Computed values

Calculations on MnRu5 (space group P2/m, no. 10) with PET-OMat-S (machine-learned potential) yield a formation energy of 0.1 eV per atom.
Calculations on a 2D sheet of 3R-Lu2CCl2 (2L) with TM yield an electron affinity of 4.8 eV.
Calculations on a TiCuAl(11-20) slab (space group P-6m2, no. 187) (thickness t = 8.4 Å) with HSE06 hybrid DFT yield a density of states within about 0.2 eV of the Fermi level of 0.633 states/eV per atom.
Calculations on a neutral In vacancy (site 1 of 8) in In8P7Sb (space group R3m) (48-atom cell) with CAM-B3LYP yield a largest spin moment on one atom of 0.556 μB.